Ti at the fcc Cu Σ5 (210)[001] symmetric tilt GB, solute concentration at the boundary of 1 atom/0.86 nm²
functional: PBEsol
remark: the same calculation in r2SCAN missed its lab check
segregation energy from a substitutional site in bulk Cu (negative if bound) (most stable site): -0.39 eV